Simulation summary

## Ru₂Cu₃Pt₅Al₄ (Amm2, #38)
GGA-PBEsol results
formation energy: -0.27 eV/atom

## NaLa2TlSe2S2 (P2/m)
WC results
formation energy: -1.67 eV/atom

## Sc2RuCo (P4/mmm)
GGA-PBEsol results
formation energy: -0.44 eV/atom

## HfZrMn₃Ge₄ (Fmm2, #42)
GGA-PBEsol results
formation energy: -0.47 eV/atom